Calculated properties

| compound | space group | system | method | remark | ionization potential [eV] |
|---|---|---|---|---|---|
| monoclinic Pb3SSe2 | P21/m | (010)-oriented surface, 8.5 Å film | HSEsol | - | 5.1 |
| rhombohedral HgInPSe | R3m | (11-20)-oriented surface, 6.3 Å film | hybrid DFT (HSE06) | - | 5.8 |
| hexagonal BiFrZn | P-6m2 | (11-20)-oriented surface, 4.7 Å film | hybrid DFT (HSE06) | - | 3.4 |
| CdZn2S2Te | P3m1 | (11-20) surface, 4.1 Å film | WC | - | 5.8 |
| InAl3Sb4 | R3m | (11-20) surface, 8.8 Å film | DFT (r2SCAN) | - | 5.0 |
| orthorhombic Hg3Te5Zn2 | Imm2 | (010)-oriented surface, 11.2 Å film | r²SCAN+D3(BJ) | - | 5.1 |
| In6S2Se3Te | - | isolated sheet | mBEEF | doubtful | 6.2 |
| monoclinic Ga2In3P3Sb2 | Cm | (010)-oriented surface, 4.2 Å film | HISS | - | 5.8 |
| rhombohedral BiO3Y | R-3 | (0001)-oriented surface, 9.8 Å film | hybrid DFT (HSE06) | - | 6.9 |
| monoclinic nickel disulphide | P21/c | isolated sheet, 2 layers | optB88-vdW | - | 5.2 |
| LuOBr | - | sheet | HSE12s | - | 8.1 |
| monoclinic Mg3SeTe2 | Cc | (010)-oriented surface, 6.7 Å film | DFT (r2SCAN) | - | 5.8 |
| Mo2S10W3 | - | neutral missing sulfur atom (site 4 of 5) in a sheet, 30-atom cell | r²SCAN+rVV10 | - | 5.9 |
| rhombohedral BiF6In | R-3 | (11-20)-oriented surface, 11.7 Å film | DFT (PBEsol) | - | 8.6 |
| orthorhombic Cs2Sb | Pnma | (010)-oriented surface, 9.5 Å film | DFT (r2SCAN) | doubtful: the k-mesh, or the interpolation on it, may be too coarse | 1.6 |
| Ge3N4O3Y2 | - | film with its surfaces parallel to the (100) planes, about 8 Å thick (on the ordered crystal's own axes), with Sb for the outermost N | MS-B86bl | - | 4.0 |
| Pt2SSe3 | Pm | sheet, 1 layer | HSE06+D3 | doubtful | 6.4 |
| monoclinic Hf3S9TeZr2 | Cm | isolated sheet, 1 layer | rVV10 | - | 5.4 |
| monoclinic GaInP2 | Cm | (010)-oriented surface, 6.0 Å film | DFT (PBEsol) | - | 5.3 |
| delafossite CuO2Sc | R-3m | (11-20)-oriented surface, 9.6 Å film | vdW-DF3-opt2 | - | 4.7 |
| double perovskite La2NiO6Pt | - | (010)-oriented surface, 5.7 Å film | r²SCAN+rVV10 | - | 5.2 |
| tetragonal Al4As5Ga | I-4m2 | (100)-oriented surface, 4.0 Å film | DFT (r2SCAN) | - | 5.8 |
| trigonal cobaltic chloride | P-31m | isolated sheet, 4 layers | HISS | - | 8.9 |
| rhombohedral BeCd2S4Zn | R3m | (11-20)-oriented surface, 5.8 Å film | hybrid DFT (HSE06) | - | 6.6 |
| BaSeS | Cmcm | sheet, 2 layers | HSEsol | - | 5.1 |
| orthorhombic plumbic oxide | Pnma | (100)-oriented surface, 8.1 Å film | MS-B86bl | - | 6.8 |
| orthorhombic Ba2F6Pb | Immm | (100)-oriented surface, 6.4 Å film | HISS | - | 7.2 |
| trigonal Po3Ra2Sr | P-3m1 | (10-10)-oriented surface, 4.4 Å film | TM | - | 4.3 |
| tetragonal lithium yttrium tetrafluoride | - | (001)-oriented surface, 8.0 Å film | vdW-DF-cx | - | 8.7 |
| trigonal GaHSiSr | P3m1 | (11-20)-oriented surface, 8.3 Å film | HSE12 | - | 4.3 |
| cubic MgS2 | Pa-3 | (001)-oriented surface, 12.1 Å film | PBEsol+D3 | - | 5.5 |
| trigonal Cl3Li6N | P-3m1 | (11-20)-oriented surface, 3.6 Å film | DFT-LDA | - | 3.5 |